Computed values

When BaAuGe3 (I4mm) is calculated with MACE-MPA-0 (machine-learned potential) (remark: without LO-TO splitting), the highest optical phonon frequency at Γ is 170 cm⁻¹.